When Ge in place of one Ir atom 1.8 Å below the Ir(100) surface is calculated with rev-vdW-DF2 (remark: this method missed its lab check on pure metals; the real surface reconstructs, unlike this one; metastable, as the impurity lies over 1 eV lower away from the site), the substitution energy of Ge for Ir relative to bulk Ge and bulk Ir is 0.48 eV and the solute segregation energy (zero at the corresponding site 3.8 Å deep, negative where this site is more stable) is -0.12 eV.
We ran r2SCAN on an O atom (bonded to 3 Ga and 1 Zn; to 2 Ga and 1 Zn without the defect; 2.88 Å from the defect) at an O vacancy holding one H (charge +1; as H on metal; the missing O was bonded to 2 Ga and 1 Zn; nearest metals Ga at 1.8 Å, Zn at 2.0 Å, Ga at 2.5 Å, Zn at 3.1 Å and Ga at 3.3 Å) in amorphous oxide of Ga and Zn in the atomic ratio 2:1 (remark: not checked against measurements; a learned potential made the glass; without the cell's charged background, about 0.2 eV higher per unit of positive charge; with the core hole its sign may differ) and found that its initial-state O 1s binding energy relative to the average for oxygen in the defect-free film is 0.22 eV and its change in the atom's initial-state O 1s binding energy on introducing the defect is -0.10 eV.
When Zr2Ga3 (Fdd2) (r²SCAN geometry, c < a < b setting) is calculated with HSE06, the ballistic-limit conductance per cross-sectional area, current crossing the (001) plane is 0.475 ×10¹⁵ S/m², the ballistic-limit conductance per cross-sectional area, current crossing the (100) plane is 0.336 ×10¹⁵ S/m², the ballistic-limit conductance per cross-sectional area, current crossing the (010) plane is 0.305 ×10¹⁵ S/m², the ballistic-limit conductance per cross-sectional area, current crossing the (110) plane is 0.333 ×10¹⁵ S/m², the ballistic-limit conductance per cross-sectional area, current crossing the (101) plane is 0.439 ×10¹⁵ S/m² and the ballistic-limit conductance per cross-sectional area, current crossing the (011) plane is 0.456 ×10¹⁵ S/m².
When Y-substituted rutile TiO2 (8-f.u. supercell, 2 Y_Ti, 1 oxygen vacancy) (Imm2 configuration, lowest in energy of those found, (110) film with biaxial strain η = 0%, axes in the ideal rutile setting, b ≥ a, single domain at T = 0 K and constant strain) is calculated with r2SCAN+rVV10 with PBEsol's Born charges and ε∞ (remark: this method missed its lab check; for one orientation of the dopants; undoped rutile TiO2 comes out much too soft), the average static permittivity ⟨ε_s⟩ is 34.4, the through-thickness static relative permittivity is 13.6, the static k-value in the a direction is 29.3, the b-axis static dielectric constant is 29.3 and the static relative permittivity along the c axis is 44.5.
We ran r2SCAN+rVV10 on the etch step (*O)Si(OH)3 + H2O(g) → *OH + Si(OH)4(g) (H2O breaking the last Si-O back bond; once the site has reacted with 2 H2O) on OH-terminated amorphous SiO2 (4.1 OH nm⁻²) (Si center with Si-O distances of 1.62, 1.63, 1.63 and 1.63 Å before reaction, 1.63 Å bond cleaved, 1.45 nm² simulation cell) (remark: this method missed its lab check on barriers; a higher saddle may lie on the way; one patch of a glass that a learned potential made; one site of one small amorphous model; the surface is metastable, as it has a lower form) and found that its activation energy from the adsorbed state is 1.61 eV, its barrier height relative to the separated reactants is 0.90 eV and its reverse barrier height measured from the adsorbed product state is 1.03 eV.
We ran PBEsol on substitutional F (F_Pt) in the off-centre configuration in platinum silicide (Pnma) (remark: not checked against measurements; the crystal distorts easily, so it may depend on the cell) and found that its E_f − E_f,min for F sites, Pt-rich limit bounded by zero native defect formation energy is 0.29 eV, its E_f − E_f,min for F sites, Si-rich limit bounded by zero native defect formation energy is 0.00 eV and its ΔE_f relative to the most stable F site (midpoint chemical potentials) is 0.00 eV.
When an adsorbed layer of NH3 on Si-terminated MnP-type RhSi(011), indexed with b < a < c (A = 1.58 nm²) is calculated with optB88-vdW//rev-vdW-DF2 (remark: not checked against measurements; at best metastable in rev-vdW-DF2), the mean energy of adsorption per adsorbed species at 5.1 nm⁻² (more negative = stronger binding, zero = unbound) is -0.69 eV.
We ran r2SCAN ΔSCF on interstitial H in cubic Sc2O3 (Ia-3) (charge +1, atom: O with 1 H at 1.00 Å, 4 Sc at 2.20 to 2.43 Å and 1 O at 2.56 Å, 1.0 Å from the defect) (remark: such values missed their lab check) and found that its binding-energy shift of the O 1s photoemission peak from its position in the defect-free material is 2.38 eV, its initial-state component of the oxygen 1s XPS chemical shift, referenced to the defect-free host is 1.71 eV and its screening contribution to the O 1s binding-energy shift with respect to the pristine crystal is 0.67 eV.
When the (Au_Si + In_Si) complex in diamond cubic silicon (total magnetic moment 1 μB for q = +1 and 2 μB for q = 0) is calculated with DD-r2SCAN (remark: the spin is unsure), the ΔQ in the one-dimensional configuration coordinate diagram (+1/0) is 1.59 amu^½ Å and the maximum ionic displacement between the +1 and 0 charge states is 0.08 Å.
When the reaction La-O + HF → La-F + H-O of one molecule with one La-O bond in non-crystalline La2O3 (one typical site: 2.46 Å bond, attacked La with 7 O neighbors, leaving O with 4 La neighbors, angles to the bond 104°, 106° and 135°) is calculated with r2SCAN+rVV10 (remark: a learned potential made the glass; the molecule falls apart with no barrier), the calculated HOMO–LUMO gap of the product cell at Γ is 3.86 eV.
When Mg impurity at the bcc Mo Σ7 (321)[-111] symmetric tilt GB (A = 0.93 nm² per solute) is calculated with r2SCAN (remark: this method missed its lab check), the impurity segregation energy from substitutional solution in bulk molybdenum, energetically most favourable site (negative if bound) is -0.50 eV.
When a Ga atom (with a share of the trapped electrons; neighbours O at 1.86, 1.87 and 1.87 Å; nearest metal Ga at 2.58 Å; 1.6 Å from the defect) at an O vacancy (charge 0; the missing O was bonded to 2 Ga and 1 Zn; nearest metals Ga at 1.5 Å, Ga at 1.6 Å, Zn at 2.1 Å, Zn at 3.4 Å and Ga at 3.5 Å) in a-In–Ga–Zn–O with cation ratio In:Ga:Zn = 1:2:1 is calculated with r2SCAN (remark: a learned potential made the glass), the Δn_s in the atomic sphere relative to the same atom without the defect is 0.05.